Simulation summary

DFT-PBEsol gives the (001) surface of V2Mo5 (C2/m) (13.6 Å film) an electronic density of states near the Fermi level (within about 0.2 eV) of 0.696 states/eV per atom.
HSE06+D3(BJ) predicts that Pt5S5Se3Te2 (P3m1) (remark: doubtful: it relaxed to a cell whose proportions differ from the given one's by over 8%) has an electronic density of states near the Fermi level (within about 0.4 eV) of 0.203 states/eV per atom.
r2SCAN+SOC predicts that Zn substituting for Ga in Ti5Ga2C3 (R-3m) (1 in 8) has an electronic density of states near the Fermi level (within about 0.4 eV) of 0.349 states/eV per atom.
hybrid DFT (HSE06) gives NiBaSi(001) surface (Cmce, no. 64) (11.3 Å film) (remark: doubtful: this k-mesh is coarse for a metal) an electron work function of 3.82 eV.
DFT (r2SCAN) predicts that a neutral Ca vacancy (site 1 of 2) in Ca8As5Se (I-4) (28-atom cell, from the pure elements) has a formation energy E_f of 3.57 eV.
DD-r2SCANH gives GaYI4 (C2/m, no. 12) a calculated band gap of 2.53 eV.
r2SCAN+D3(BJ)-ATM gives neutral oxygen in an interstitial position (O_i) in MoWTa14 (P4/mmm, no. 123) (32-atom cell, from the pure elements) (remark: doubtful: it includes the strain energy of another functional's geometry) a formation energy E_f of -3.69 eV.
DFT (LDA) gives a film, in (001) orientation, of BiF2Cl (about 14 Å thick (on the ordered crystal's own axes)) an electron affinity (EA) of 5.01 eV.